[r²SCAN] ordered ZnGe0.25Si0.75As2 (P-4, #81) (remark: doubtful: it includes the strain energy of another functional's geometry): E_form = -0.26 eV per atom
[PET-OMAD-S (machine-learned potential)] NbSiC2 (P3m1, #156): mean atomic volume = 12.2 A^3/atom
[TPSS] GeSb2Se2Te2, nanosheet, strained -1.5% along both in-plane axes: average electron effective mass = 0.33 mₑ
[r²SCAN0] Pb2SnTiO6 (R3m, #160): computed lowest direct bandgap = 5.167 eV